Calculated properties

AlNOF4 (space group Pc), temperature: 600
functional: PET-MAD corrected by r²SCAN+rVV10, by classical dynamics
mean linear thermal expansion coefficient from 300 to 600 K by molecular dynamics with a DFT-corrected potential: 27.2 ppm/K